DFT results

Task: estimate the RPBE//rev-vdW-DF2 result for SiH₃Cl* → SiH₂Cl* + H* on the Si-terminated TaSi₂(101̄2) surface with 3.9 N(CH₃)₂/nm² preadsorbed (cell cross-section 1.53 nm^2) (remark: the surface itself rearranges; the layer rearranges into a higher form than its reference, and a lower one may exist; the saddle has no imaginary mode on a rigid slab).
Answer: Ea of the reverse step, with the products adsorbed apart as the reference 0.44 eV